| crystal | space group | system | method | remark | result |
|---|---|---|---|---|---|
| Zn₃Si₂GeP₆ | C2 | - | DFT (PBEsol) | - | electron effective mass m* 0.20 m₀ |
| Ba6PtS5 | C2/m | neutral Ba interstitial, 36-atom cell | hybrid DFT (HSE06) | - | theoretical widest gap in the density of states around EF 2.894 eV; theoretical gap between the highest occupied and lowest unoccupied levels 0.000 eV |
| La3Ga3Al | P-1 | neutral La vacancy (next to 7 Ga and 4 La), 28-atom cell, from the pure elements | MACE-MPA-0 (machine-learned potential) | - | E_f 2.48 eV |
| In6Ga2NAs7 | P1 | - | hybrid DFT (HSE06) | doubtful: the gap is so narrow that the bands may be crossed or inverted | theoretical bandgap energy 0.10 eV |
| SrPtTeO₆ | P312 | neutral Xe interstitial, 27-atom cell | hybrid DFT (HSE06) | - | largest atomic shift in the host crystal 0.519 Å |
| BaCaFeN2 | C2/m | (010) surface, 4.9 Å film | hybrid DFT (HSE06) | not the ground state | largest on-site spin moment 2.292 μB |
| Hf2Pt3Pd | - | (110) film, about 7 Å thick, with Rh for the outermost Pd | hybrid DFT (HSE06) | - | theoretical bandgap energy 0.00 eV |
| NiAl₁₂ | Im3̄ | - | hybrid DFT (HSE06) | - | electronic DOS in a window of about ±0.4 eV centered on the Fermi energy 0.334 states/eV per atom |
| Pd8CuAuIn6 | I4/mmm | - | DFT (PBEsol) | - | average volume per atom 16.4 Å³/atom |
| InAlBP₃ | P3m1 | (112̄0) surface plane, 5.6 Å film | DFT (r2SCAN) | - | CBM depth below vacuum 4.31 eV |
| Ag₂HgGeS₃Te | Cm | (010) surface plane, 4.0 Å film | WC | doubtful: it includes the strain energy of another functional's geometry | surface energy σ 0.43 J/m² |
| InGaAlP₃ | Cc | (010) surface plane, 11.9 Å film | hybrid DFT (HSE06) | - | theoretical bandgap energy 1.99 eV |
| Co₄NiSi₁₀ | I4/mmm | substitutional Mn on the Co site (site 1 of 2), 12.5% Mn | DFT (PBEsol) | - | lattice parameter along the a axis 3.765 Å; c lattice constant 26.73 Å; average of the 8 shortest interatomic distances from the doping site 2.314 Å; per-atom volume change ΔV/V0 0.662 % |
| Nb5Mo4Fe | P4/mmm | - | DFT (PBEsol) | without LO-TO splitting | highest phonon wavenumber at q = 0 (without LO–TO splitting) 260 cm^-1 |
| SiTe2 | C2/c | In substituting for Si, 1 in 12 | PET-MAD-S 1.6+D3(BJ) (machine-learned potential) | - | substitutional energy -0.22 eV |
| VMo3 | Fm-3m | (110) surface, 8.7 Å film | DFT (LDA) | doubtful: it includes the strain energy of another functional's geometry | surface energy σ 3.23 J/m² |